Simulation summary

Crystal	Space group	System	Theory	Remark	Result
monoclinic tetrafluorobenzene (C6H2F4)	P2_1/c	-	r2SCAN+D3(BJ)	-	lowest optical phonon frequency at Γ (imaginary shown as negative) 32.45 cm⁻¹
RuAg3Co2	P3m1	on the lattice of RuNi3Co2	mTASK	-	net magnetic moment μ 0.69 μ_B/atom
rhombohedral Al2CoPt	R3	-	DFT-LDA	-	DOS near EF (about ±0.4 eV) 0.670 states/eV per atom
tetragonal CsO4RbW	I-4	lattice parameters set to CsRbOsO4 values	DD-r2SCANH	-	computed direct band gap 8.433 eV
Ba2NiN2	I4/mmm	-	r2SCAN meta-GGA	-	maximum spin magnetic moment on a single atom 1.028 μB
triclinic copper(II) tungstate	-	under uniaxial strain of +3% in the [001] direction, other dimensions fixed	DFT (PBEsol)	-	DOS near EF (about ±0.4 eV) 0.383 states/eV per atom; total energy per atom referenced to zero strain 3.911 meV atom⁻¹; uniaxial stress (tension positive) 4.101 GPa
tetragonal Cu3SbSn2	P4/mmm	-	PET-OMat-S (machine-learned potential)	-	ΔEf 0.23 eV/atom
C8H6CrSe4	P-1	-	r2SCAN+rVV10	-	average electron effective mass 1.49 mₑ
tetragonal Na3O4W	I-42m	-	DFT (PBEsol)	doubtful: a missing or small moment may come from starting with too little spin, or none	ΔEf -1.86 eV/atom
AgZr3C2	P63/mmc	-	PET-OMat-S (machine-learned potential)	-	elastic stiffness c44 44.13 GPa; Hill-averaged Poisson ratio 0.288; polycrystalline longitudinal elastic wave velocity vl 5.539 km/s; speed of sound (shear waves, polycrystal) 3.023 km/s; Debye temperature (elastic) 398.6 K
hexagonal NbScZr6	P-6m2	-	DFT (PBEsol)	-	DOS near EF (about ±0.2 eV) 1.093 states/eV per atom
tetragonal Co8Fe2NbW	P-4m2	-	N12	-	net magnetic moment μ 0.87 μ_B/atom